Computed values

At the MACE-MPA-0 (machine-learned potential) level, Ag3As11 (Cm) (-2% biaxial strain in the (001) plane) (remark: doubtful: a label or description may not fit the structure that was computed) shows an average of the two in-plane principal stresses (tension taken as positive) of -1.055 GPa.
At the vdW-DF3-opt1 level, KHI2 (I4/mcm) (-1.5% biaxial strain in the (001) plane) shows an average of the two in-plane principal stresses (tension taken as positive) of -0.544 GPa.
According to r²SCAN, η-trimanganese dinitride (+3% biaxial strain in the (001) plane) (remark: doubtful: two programs disagree under PBEsol) has an average of the two in-plane principal stresses (tension taken as positive) of 8.479 GPa.
According to PET-OMat-S (machine-learned potential), BaCu2GeS3Se (P1) (-2% biaxial strain in the (100) plane) (remark: doubtful: the cells may differ in a second way, such as a distortion that only some of them made, so their differences needn't come from the stated change) has an average of the two in-plane principal stresses (tension taken as positive) of -0.498 GPa.
At the r²SCAN level, Ba2Zn4Bi3P (C222) (+1.5% biaxial strain in the (001) plane) shows an average of the two in-plane principal stresses (tension taken as positive) of 1.346 GPa.
At the rVV10 level, TiSnPtS6 (R3) (+1.2% biaxial strain in the (0001) plane) shows an average of the two in-plane principal stresses (tension taken as positive) of 1.319 GPa.
At the r²SCAN level, alpha-strontium metasilicate (C2/c) (+3.6% biaxial strain in the (001) plane) shows an average of the two in-plane principal stresses (tension taken as positive) of 3.513 GPa.
According to PBEsol, Y3Rh2Ag (P4/mmm) (-1.5% biaxial strain in the (001) plane) has an average of the two in-plane principal stresses (tension taken as positive) of -2.279 GPa.
At the HSE06 level, antiperovskite Sr3SnO (Pm-3m) (+2.4% biaxial strain in the (001) plane) (remark: doubtful: the result may have an error that comes from the set-up or the analysis) shows an average of the two in-plane principal stresses (tension taken as positive) of 2.544 GPa.
At the Vashishta (force field) level, silicon dioxide (P21/c) (+0.75% biaxial strain in the (100) plane) shows an average of the two in-plane principal stresses (tension taken as positive) of 0.571 GPa.
According to MS0, Ba2Te2SeS (P1) (-2.4% biaxial strain in the (001) plane) has an average of the two in-plane principal stresses (tension taken as positive) of -1.613 GPa.
At the r²SCAN level, monoclinic wolframite-type copper(II) tungstate (+2% biaxial strain in the (010) plane) (remark: not the ground state; doubtful: two programs disagree under PBEsol) shows an average of the two in-plane principal stresses (tension taken as positive) of 3.966 GPa.
At the r²SCAN level, AgAuSn8 (C222) (+2% biaxial strain in the (100) plane) shows an average of the two in-plane principal stresses (tension taken as positive) of 1.681 GPa.
At the rVV10 level, Mo2SSeTe2 (R3m) (+2.4% biaxial strain in the (0001) plane) shows an average of the two in-plane principal stresses (tension taken as positive) of 3.777 GPa.
At the PBEsol level, TaNbMo8 (Cmmm) (+2% biaxial strain in the (001) plane) shows an average of the two in-plane principal stresses (tension taken as positive) of 7.224 GPa.
At the PBEsol level, Ag8CuNi (Cmmm) (+3% biaxial strain in the (001) plane) shows an average of the two in-plane principal stresses (tension taken as positive) of 2.712 GPa.
According to SCAN+rVV10, orthorhombic tin(II) sulfide (Pnma) (+3% biaxial strain in the (001) plane, other dimensions held) has an average of the two in-plane principal stresses (tension taken as positive) of 1.830 GPa.
At the r2SCAN+D3(BJ) level, diantimony trioxide (P21/c) (-3.6% biaxial strain in the (010) plane, other dimensions held) (remark: doubtful: it relaxed to a cell whose proportions differ from the given one's by over 8%) shows an average of the two in-plane principal stresses (tension taken as positive) of -5.048 GPa.
According to r²SCAN, La2FeAlO6 (I4/m) (+3% biaxial strain in the (001) plane) (remark: not the ground state) has an average of the two in-plane principal stresses (tension taken as positive) of 8.250 GPa.
At the HSE06 level, Hf4SnPbAs6 (I-42m) (+1.6% biaxial strain in the (100) plane, other dimensions held) shows an average of the two in-plane principal stresses (tension taken as positive) of 4.001 GPa.
According to r²SCAN, zinc metagermanate ilmenite (+3% biaxial strain in the (11-20) plane) (remark: doubtful: two programs disagree under PBEsol) has an average of the two in-plane principal stresses (tension taken as positive) of 6.967 GPa.
At the rVV10 level, antimonselite (antimony(III) selenide) (-2% biaxial strain in the (010) plane) shows an average of the two in-plane principal stresses (tension taken as positive) of -1.014 GPa.
According to r²SCAN, tungstic oxide (P-421m) (-0.75% biaxial strain in the (100) plane) has an average of the two in-plane principal stresses (tension taken as positive) of 0.026 GPa.
According to vdW-DF3-opt1, KAlSbH (R3m) (-1% biaxial strain in the (0001) plane) has an average of the two in-plane principal stresses (tension taken as positive) of -0.900 GPa.
At the vdW-DF2 level, Hf2Ti2SSe7 (P3m1) (+2% biaxial strain in the (0001) plane, other dimensions held) shows an average of the two in-plane principal stresses (tension taken as positive) of 2.250 GPa.
At the r²SCAN level, Na2CuAg3Cl6 (C2) (-1.2% biaxial strain in the (100) plane) shows an average of the two in-plane principal stresses (tension taken as positive) of -0.272 GPa.
According to r²SCAN, tungsten triselenide (Pm-3m) (+1.6% biaxial strain in the (001) plane) has an average of the two in-plane principal stresses (tension taken as positive) of 2.501 GPa.
According to WC, CsRbLa2O4 (P-6m2) (-1.5% biaxial strain in the (0001) plane) has an average of the two in-plane principal stresses (tension taken as positive) of -3.010 GPa.
According to r²SCAN, MgCd4O5 (I4/m) (+2% biaxial strain in the (100) plane, other dimensions held) has an average of the two in-plane principal stresses (tension taken as positive) of 5.971 GPa.
At the HSE06 level, Nb2W5 (R-3m) (+1% biaxial strain in the (0001) plane) (remark: doubtful: differences from other cells or methods may come from unequal k-meshes, smearings or other settings) shows an average of the two in-plane principal stresses (tension taken as positive) of 2.934 GPa.
According to rev-vdW-DF2, TaNbBi2 (Pmm2) (+2% biaxial strain in the (010) plane) has an average of the two in-plane principal stresses (tension taken as positive) of 1.592 GPa.
At the PBEsol level, SnSi4Ge2C (Cm) (-4.5% biaxial strain in the (001) plane) shows an average of the two in-plane principal stresses (tension taken as positive) of -7.147 GPa.